Simulation summary

With DFT-LDA, we obtain for a Cd dopant on a Ga site (site 1 of 2) in Ga2AlAs3 (No. 157) (1 out of 12) a computed widest gap near the Fermi level of 0.579 eV and a computed gap between filled and empty levels of 0.000 eV.
Calculations on Ba3Sn2O7 (No. 139) with GW (G0W0@r2SCAN) yield a computed widest gap near the Fermi level of 3.773 eV and a computed gap between filled and empty levels of 3.773 eV.